Mo3Al in Pm-3n, Ge in solid solution, rich limits from the elemental reference phases or the onset of spontaneous vacancy formation, neglecting secondary compound phases / DFT (r2SCAN) (remark: this method missed its lab check; this route is in doubt) / Mo-rich equilibrium activation enthalpy of diffusion via V_Mo, with its most stable site as the zero of energy 7.43 eV / equilibrium activation energy Q for diffusion via Mo vacancies in the Al-rich limit, measured from its lowest-energy site 5.72 eV
Sn in I41/amd, β-Sn-type lattice, uniaxial tension in the [110] direction, transverse and shear stresses relaxed / DFT (r2SCAN) / volume change at 15% tensile strain 5.0 %
the reaction H2* + Cl* → HCl* + H* on Si-terminated Mo3Si(110) precovered with 8.9 Cl per nm², 1.35 nm² cell / harmonic transition-state theory on r2SCAN+rVV10//rev-vdW-DF2 (remark: the same calculation in rev-vdW-DF2 missed its lab check on clean surfaces' barriers; the layer rearranges into a higher form than its reference, and a lower one may exist; the barrier may be too low, as DFT didn't follow the whole path) / log10 k_fwd (s⁻¹ per site, unit coverages) at 200 °C 0.0 / log10 k_fwd (s⁻¹ per site, unit coverages) at 300 °C 1.6 / log10 k_fwd (s⁻¹ per site, unit coverages) at 400 °C 2.8 / log10 kb (s⁻¹ per site, unit coverages) at 300 °C -3.4
Ni2Si in Pnma, vacancy-mediated Bi diffusion, initial Bi substitution on the Ni sublattice with an Ni vacancy, most stable pair places Bi on a Si site, setting b < a < c / PBEsol on r2SCAN geometries (remark: not checked against measurements; the host rearranges differently round the pair and the lone vacancy) / Eb(solute–vacancy), with Eb > 0 for attraction 1.41 eV
wurtzite-type Al0.75Y0.25N(0001) capacitor with N-terminated HfN(111) electrodes at zero bias, thickness = 8 cation planes, lower-concentration cation in ordered zigzag chains, misfit strain applied to the rock-salt HfN electrodes, abrupt interfaces and a single domain assumed / PBEsol on r2SCAN+rVV10 geometries (remark: the same calculation in r2SCAN+rVV10 missed its lab check; an electrode reconstructed; includes any change in the interface's bonding) / electron barrier change ΔΦn upon polarization switching (away from the electrode minus toward it) 0.72 eV
adsorbate-free Pt(111), Cl atom (bonded to Mo, and to Pt of the surface; Cl-Mo 2.37 Å, Cl-surface Pt 2.53 Å) of intact adsorbed MoO2Cl2, θ = 0.94 nm⁻² / r2SCAN on r2SCAN+rVV10 geometries (remark: partly dissociated, with a bond stretched by over 18%) / Q_Bader of Cl (ground state) -0.43 e / final-state Bader charge of Cl, including the core-hole charge 0.03 e / core-hole-induced increase in the adsorbate's Bader electron count (overestimates CT) 0.68
clean Si(111)-(2×2) adatom–rest-atom surface, Cl atom (bonded to Si of the surface) of reacted SiH2Cl2 (split into ClH2Si (on Si) and Cl (on Si)), θ = 0.65 nm⁻² / HSE06 ΔSCF on r2SCAN+rVV10 geometries (remark: its lab check passed, but had no case like this; the real surface's full reconstruction is left out; other products may be lower) / Cl 2p3/2 binding energy (referenced to the vacuum level of the adsorbate-free surface, calibrated to one measured line) 203.69 eV
β-Si3N4 in P63/m, Os on Si's site, charge +1, spin 1/2, about Cs symmetry, nucleus: Si with 4 N at 1.73 Å, 5.36 Å from the atom with the most spin, mean of 2 alike / hybrid DFT (HSE06) (remark: the isotropic part lacks core polarization) / ²⁹Si isotropic hyperfine coupling constant -2.49 MHz / b(²⁹Si) (A∥ = a + 2b) -0.35 MHz
the gas-phase ligand exchange RuOF4 + SiH(CH3)3 → RuH(O)F3 + SiF(CH3)3 / PW6B95-D3(BJ)//ωB97X-D3(BJ) (remark: not checked against measurements; a species has a lower, rearranged form) / enthalpy of reaction at 298 K -188.5 kJ/mol
amorphous InGaZnO4 (cooled at 3 K/ps), Ga atom (bonded to 4 O; to 5 O without the defect; 3.20 Å from the defect) at an O vacancy holding one H (charge -1; as H on metal; the missing O was bonded to 1 In, 1 Ga and 2 Zn; nearest metals Zn at 1.3 Å, Ga at 1.9 Å, Zn at 1.9 Å, In at 2.6 Å and Ga at 3.2 Å) / DFT (r2SCAN) (remark: such values missed their lab check; a learned potential made the glass; it may ionize in a larger cell; metals trap two of the electrons, and in HSE06 such forms are almost never as stable as charge +1) / ⁷¹Ga quadrupolar coupling constant C_Q -17.4 MHz / quadrupole asymmetry parameter η 0.69
Ga-As bond breaking by HF(aq) in GaAs modeled as a Ga(OH)2(H2O)-AsH2 cluster, extra explicit waters: 6, etchant: 1 M, path: new group binds to the metal first / LC-ωPBE-D3(BJ)/SMD//B3LYP-D4 (remark: this method missed its lab check; the metal has fewer neighbors than in many solids, so may react far more easily than its film; the metal may hold too few waters; ωB97M-V's barriers on metals are below measured ones) / overall free-energy barrier ΔG‡ (25 °C, largest climb from the reactants or any earlier minimum) 58.3 kJ/mol / log₁₀(k_TST/s⁻¹) per bond (25 °C, [etchant] = 1 M) 2.6
an α-In2Se3-type monolayer of AlGaTe3 (Te-Al-Te-Ga-Te from the bottom), the polar form is the one with its fourfold metal below, in the reversed form with its fourfold metal above, on the polar form's lattice / DFT (LDA) (remark: not checked against measurements; the gap closes away from the polar form, so it's sensitive to the k-mesh; the polar form is unstable) / E − E_polar -404.70 meV per 5-atom cell